Computed values

We ran SevenNet-l3i5 (machine-learned potential) on Zn2CsRbAs2 (#164) and found that its shear modulus (Hill average) is 14.82 GPa, its Young's modulus (Hill average) is 36.48 GPa, its elastic constant C11 is 68.09 GPa, its elastic constant C12 is 22.09 GPa, its elastic constant C13 is 6.79 GPa and its elastic constant C33 is 25.30 GPa.

We ran PET-OMAD-S (machine-learned potential) on Zr4Si4SeS3 (#107) and found that its shear modulus (Hill average) is 80.28 GPa, its Young's modulus (Hill average) is 198.5 GPa, its highest zone-centre vibration of the computed cell is 384.2 cm⁻¹, its energy of mixing from ZrSiS and ZrSiSe in the P4/nmm structure is 9.210 meV/atom, its Poisson's ratio (Hill average) is 0.236 and its longitudinal speed of sound in a polycrystal is 6.602 km/s.

When Ga2AlAu3Se6 (#12) is calculated with PET-OMat-S (machine-learned potential), the shear modulus (Hill average) is 12.49 GPa, the Young's modulus (Hill average) is 34.75 GPa, the highest zone-centre vibration of the computed cell is 300.0 cm⁻¹, the Poisson's ratio (Hill average) is 0.391, the longitudinal speed of sound in a polycrystal is 3.163 km/s and the transverse speed of sound in a polycrystal is 1.339 km/s.

When NbTaAgLiO6 (#146) is calculated with LDA, the shear modulus (Hill average) is 65.99 GPa, the Young's modulus (Hill average) is 173.0 GPa, the elastic constant C11 is 240.1 GPa, the elastic constant C12 is 95.76 GPa, the elastic constant C13 is 111.5 GPa and the elastic constant C33 is 255.0 GPa.

We ran MACE-MPA-0 (machine-learned potential) on Sn4S7O (#1) and found that its shear modulus (Hill average) is 8.51 GPa, its Young's modulus (Hill average) is 20.57 GPa, its Poisson's ratio (Hill average) is 0.208, its longitudinal speed of sound in a polycrystal is 2.589 km/s, its transverse speed of sound in a polycrystal is 1.571 km/s and its elastic Debye temperature is 168.8 K.

We ran LDA on Rb2AsPS4 (#1) and found that its shear modulus (Hill average) is 7.07 GPa, its Young's modulus (Hill average) is 18.64 GPa, its highest zone-centre vibration of the computed cell is 548.0 cm⁻¹, its Poisson's ratio (Hill average) is 0.318, its longitudinal speed of sound in a polycrystal is 2.995 km/s and its transverse speed of sound in a polycrystal is 1.546 km/s.

We ran PET-OMat-S+D3(BJ) (machine-learned potential) on Al3P2As (P-4m2) and found that its shear modulus (Hill average) is 43.86 GPa, its Young's modulus (Hill average) is 111.9 GPa, its elastic constant C11 is 151.2 GPa, its elastic constant C12 is 35.27 GPa, its elastic constant C13 is 63.74 GPa and its elastic constant C33 is 121.3 GPa.

When Zn6IrCa2 (#164) is calculated with SevenNet-l3i5 (machine-learned potential), the shear modulus (Hill average) is 15.91 GPa, the Young's modulus (Hill average) is 43.66 GPa, the elastic constant C11 is 79.23 GPa, the elastic constant C12 is 38.83 GPa, the elastic constant C13 is 47.69 GPa and the elastic constant C33 is 88.32 GPa.

We ran PET-OMat-S (machine-learned potential) on Ta7Nb (#123) and found that its shear modulus (Hill average) is 31.01 GPa, its Young's modulus (Hill average) is 88.11 GPa, its elastic constant C11 is 226.7 GPa, its elastic constant C12 is 163.9 GPa, its elastic constant C13 is 163.8 GPa and its elastic constant C33 is 226.9 GPa.

We ran PET-MAD-S 1.6 (machine-learned potential) on Cu4K4Se3S (#44) and found that its shear modulus (Hill average) is 25.23 GPa, its Young's modulus (Hill average) is 62.24 GPa, its highest zone-centre vibration of the computed cell is 278.6 cm⁻¹, its energy of mixing from KCuSe and KCuS in the P63/mmc structure is 5.169 meV/atom, its Poisson's ratio (Hill average) is 0.234 and its longitudinal speed of sound in a polycrystal is 4.269 km/s.

When MoWTa4 (#123) is calculated with PET-OMat-S (machine-learned potential), the shear modulus (Hill average) is 54.11 GPa, the Young's modulus (Hill average) is 149.5 GPa, the elastic constant C11 is 311.3 GPa, the elastic constant C12 is 161.6 GPa, the elastic constant C13 is 161.7 GPa and the elastic constant C33 is 297.3 GPa.

When CdNa2GeTe2Se2 (#5) is calculated with PET-OMAD-S (machine-learned potential), the shear modulus (Hill average) is 11.80 GPa, the Young's modulus (Hill average) is 30.82 GPa, the Poisson's ratio (Hill average) is 0.306, the longitudinal speed of sound in a polycrystal is 2.957 km/s, the transverse speed of sound in a polycrystal is 1.564 km/s and the elastic Debye temperature is 172.0 K.

When Cu2GeSSe2 (#36) is calculated with MACE-MPA-0 (machine-learned potential), the shear modulus (Hill average) is 22.20 GPa, the Young's modulus (Hill average) is 59.16 GPa, the Poisson's ratio (Hill average) is 0.332, the longitudinal speed of sound in a polycrystal is 4.154 km/s, the transverse speed of sound in a polycrystal is 2.081 km/s and the elastic Debye temperature is 251.8 K.

We ran SevenNet-l3i5 (machine-learned potential) on MoYN3 (#63) and found that its shear modulus (Hill average) is 44.11 GPa, its Young's modulus (Hill average) is 116.2 GPa, its Poisson's ratio (Hill average) is 0.317, its longitudinal speed of sound in a polycrystal is 5.484 km/s, its transverse speed of sound in a polycrystal is 2.837 km/s and its elastic Debye temperature is 394.7 K.

When AgAl5 (P1) is calculated with MACE-MPA-0 (machine-learned potential), the shear modulus (Hill average) is 12.20 GPa, the Young's modulus (Hill average) is 34.73 GPa, the Poisson's ratio (Hill average) is 0.423, the longitudinal speed of sound in a polycrystal is 4.780 km/s, the transverse speed of sound in a polycrystal is 1.743 km/s and the elastic Debye temperature is 230.4 K.

When AgAuF6 (#149) is calculated with LDA, the shear modulus (Hill average) is 15.74 GPa, the Young's modulus (Hill average) is 43.29 GPa, the elastic constant C11 is 62.40 GPa, the elastic constant C12 is 44.59 GPa and the elastic constant C13 is 61.19 GPa.